Calculated properties

[PBEsol] Mg₂IrSn in P6₃/mmc, #194: bulk modulus B = 102 GPa
[r²SCAN] CrNi₂B₄ in Immm, #71: bulk modulus B = 258 GPa